Computed values

| Compound | Space group | System | Method | Remark | VBM depth below vacuum [eV] |
|---|---|---|---|---|---|
| potassium platinum selenide K2PtSe2 | Immm, orthorhombic | (011) facet | r2SCAN+rVV10 | - | 3.4 |
| Mg3GeN3(3-2-12) | R-3, rhombohedral | - | DFT (r2SCAN) | - | 3.8 |
| CaMnSi2O6(110) | C2/c, monoclinic | - | r2SCAN+U | - | 5.9 |
| gallium aluminum telluride GaAlTe3 | Cc, monoclinic | (010) facet | DFT (r2SCAN) | - | 5.2 |
| potassium mercury telluride K5Hg2Te5 | C2/m, monoclinic | (311) facet | r2SCAN+rVV10 | - | 4.1 |
| In2TiO5 (indium titanate) | Pnma, orthorhombic | (101) facet | DFT (r2SCAN) | - | 6.7 |
| PrBO3 (praseodymium borate) | Pnma, orthorhombic | (101) facet | DFT (r2SCAN) | 4f levels left out | 5.7 |
| lithium zirconium nitride LiZr2N3 | Cmcm, orthorhombic | (001) facet | DFT (r2SCAN) | - | 4.6 |